Calculated properties

Within transition-state theory on rev-vdW-DF2//r2SCAN+rVV10, the reaction Ru(EtCp)(dmpd) → C14H19Ru* + H* (by C-H scission; Ru(EtCp)(dmpd) = (2,4-dimethylpentadienyl)(ethylcyclopentadienyl)ruthenium) on bare Cu(111) (0.88 nm² cell, gas at 10 Pa) (remark: this method missed its lab check on sticking probabilities; crowded by its periodic images) is found to have an Arrhenius Ea of the reaction from the adsorbed state at 250 °C of 1.08 eV, a log k (base 10, k in s⁻¹) for the surface reaction from the adsorbed state at 250 °C of 2.2, a log kb (base 10, backward reaction, s⁻¹) at 250 °C of 5.9 and a log10 of the reactive uptake coefficient at 250 °C of -7.0.
The reaction Mo(CO)6 → Mo(CO)5* + CO at a full inhibitor layer of bis(dimethylamino)dimethylsilane (bound by SiMe2(NMe2)2 + H* → SiC4H12N* + C2H7N; 2.1 per nm²) on a-SiO2 with an OH site density of 4.1 sites/nm² (supercell area 1.45 nm², p_gas = 10 Pa) was studied in transition-state theory on optB88-vdW//r2SCAN+rVV10 (remark: not checked against measurements; one patch of a glass that a learned potential made; the slab has a lower form; with estimated vibrations), where its Arrhenius Ea of the reaction from the adsorbed state at 250 °C equals 1.57 eV, its log k (base 10, k in s⁻¹) for the surface reaction from the adsorbed state at 250 °C equals -2.6, its log kb (base 10, backward reaction, s⁻¹) at 250 °C equals 9.8, its Arrhenius activation energy for product desorption into the gas phase at 250 °C equals 0.09 eV, its log10 k_des (k_des in s⁻¹) for the gaseous product at 250 °C equals 12.7 and its log10 of the reactive uptake coefficient at 250 °C equals -12.8.
The reaction N-H* + MoCl5 → N-MoCl4* + HCl at a full inhibitor layer of butanoic acid (bound by nPrCOOH + NH2* → C4H7O2* + NH3; 4.3 per nm²) on amorphous Si3N4 with 4.3 NH2 and 4.3 NH per nm² (1.16 nm² cell, gas at 10 Pa) was studied in transition-state theory on rev-vdW-DF2//r2SCAN+rVV10 (remark: not checked against measurements; from a constrained structure, not a true saddle; its edge-sharing tetrahedra may be unusually reactive; its electronic state is in doubt; one patch of a glass that a learned potential made; the slab has a lower form; with estimated vibrations), where its Arrhenius Ea of the reaction from the adsorbed state at 400 °C equals 1.87 eV and its log k (base 10, k in s⁻¹) for the surface reaction from the adsorbed state at 400 °C equals -3.3.
Within transition-state theory on ωB97M-V//r2SCAN+rVV10, the reaction OH* + pyrrole → NC4H4* + H2O on a-HfO2 with an OH site density of 6.7 sites/nm² (supercell area 1.19 nm², p_gas = 10 Pa) (remark: r2SCAN+rVV10 missed its lab check on sticking probabilities; an approximate top, which may be no true saddle; one patch of a glass that a learned potential made) is found to have an Arrhenius Ea of the reaction from the adsorbed state at 250 °C of 0.61 eV, a log k (base 10, k in s⁻¹) for the surface reaction from the adsorbed state at 250 °C of 5.7, a log kb (base 10, backward reaction, s⁻¹) at 250 °C of 10.1 and a log10 of the reactive uptake coefficient at 250 °C of -6.0.